First-principles data

4H-SiC (P63mc), vanadium (V, which isn't a vacancy) on Si's site next to interstitial H, 4H polytype, charge -1, spin 1/2, on the hexagonal site of Si, about Cs symmetry, nucleus: V with 1 H at 1.66 Å and 4 C at 1.97 to 2.07 Å, part of the defect and with the most spin
functional: DD-PBE0 on HSE06 geometries
remark: not checked against measurements; a mean over unlike nuclei or directions; the sign means little, as η is near 1
C$_Q$(⁵¹V): 10.1 MHz